DFT results

Compound & System & Theory & Remark & O Bader charge (ground state) [e] & Bader charge of O with the core hole (hole charge included) [e] \\
\hline
amorphous SiO2 with 4.1 OH per nm² & surface O atom (bonded to Si; accepting an H bond from N, accepting an H bond from O; 0.4 Å below the adsorbate-free surface's top heavy atom) beside reacted HNMe2 (turned into C2H8N (with H from the slab, with no bond to the surface)), coverage 0.69 per nm² & r²SCAN on r²SCAN+rVV10 geometries & one small patch, and a learned potential made the glass; the surface is metastable, as it has a lower form; other products may be lower & -1.51 & -0.84 \\